Simulation summary

beta-silicon nitride, (O_i + Si_N) complex, energetically preferred configuration in each charge state
functional: DD-r2SCAN
remark: not checked against measurements
transition level above valence band (-1/-3): 5.50 eV
pressure coefficient of the transition level's height above the valence band (-1/-3): -18 meV/GPa
pressure coefficient of the transition level's depth below the conduction band (-1/-3): 32 meV/GPa

aqueous cleavage of the Si-N bond of Si(OH)3-N(SiH3)2 (a cluster model of silicon nitride) by water (helped by NH4⁺), with 3 extra explicit water molecules and 1 M etchant, via an associative route
functional: ωB97M-V/SMD//B3LYP-D4
remark: this method missed its lab check; ωB97M-V's Si-N barriers are far below those from measured etch rates
Gibbs energy barrier at 25 °C (largest rise from the reactants or any minimum reached first): 99.1 kJ/mol
log10 of the Eyring rate per bond in s⁻¹ (25 °C, 1 mol/L of etchant): -4.6
log10 of the second-order Eyring rate constant per bond in L mol⁻¹ s⁻¹ (25 °C, dilute limit): -4.6

4H-silicon carbide, (P_Si + O_C) complex, 4H polytype, charge +2, spin 1/2, on the hexagonal site of C and the quasi-cubic site of Si, about Cs symmetry, nucleus: P with 3 C at 1.78 to 1.79 Å, part of the defect and with the most spin
functional: PBEsol on HSE06 geometries
net spin on the atom (in its Voronoi cell): 0.423 electrons

indium and tantalum co-doped ZrO2, monoclinic P21/c polymorph, 6.25% and 6.25% of cation sites respectively, stress-free, Zr28In2Ta2O64 SQS supercell, one configuration
functional: r2SCAN+rVV10
effective coordination number of In: 6.5
mean bond length of In: 2.192 Å
effective coordination number of Zr: 6.7
mean bond length of Zr: 2.141 Å
effective coordination number of Ta: 6.6
mean bond length of Ta: 2.046 Å